Calculations on CdBe4SSe4 (space group No. 119) with r²SCAN yield a mass per unit volume of 4.438 g/cm³, an avg. NN distance r_NN of 2.255 Å, a lattice parameter along the a axis of 3.699 Å, a c of 27.14 Å and a mean distance d_avg of the 4 nearest atoms from the Be site of 2.226 Å.

Calculations on ordered Ga0.2Al0.8N (space group No. 82) with HISS yield a C33 of 323.1 GPa, a C44 of 200.5 GPa, a Hill-averaged Poisson ratio of 0.246, a Vickers hardness predicted by an empirical model of 20.48 GPa, a longitudinal wave speed c_L in a polycrystal of 10.11 km s⁻¹ and a polycrystalline shear wave velocity of 5.864 km s⁻¹.

With AK13, we obtain for LiAuO2 (space group Cmcm) an average high-frequency dielectric constant of 4.440 and a long-wavelength refractive index n_∞ averaged over polarisation directions of 2.107.

Calculations on SrCO3 (space group No. 160) with MACE-MPA-0 (machine-learned potential) yield a ΔE_f of -2.44 eV atom⁻¹. In the lab, SrCO3 (Pnma) shows a formation enthalpy of -1220.1 kJ/mol, or -2.5291 eV/atom (298 K).

With optB86b-vdW, we obtain for Sr2PtZn (space group No. 160) a V/N of 32.2 Å³ per atom.

Calculations on ScGaAl2N4 (space group Cmmm) with HSE06+BSE yield a 589 nm refractive index with excitonic contributions included of 2.557.

Calculations on NbW2MoC4 (space group Cmm2) with PET-OMat-S (machine-learned potential) yield a ΔE_f of -0.20 eV atom⁻¹.

Calculations on ordered AgBr0.2I0.8 (space group No. 139) with r²SCAN (remark: without LO-TO splitting) yield a highest-frequency Γ mode without LO–TO splitting of 120 cm-1.